Compound	Space group	Case	Method	Lowest optical phonon at the zone centre (negative if imaginary) [cm⁻¹]
CsCl-type RuSi	Pm-3m	+3.6% shear strain between [001] and [110]	PET-OMat-S (machine-learned potential)	186.0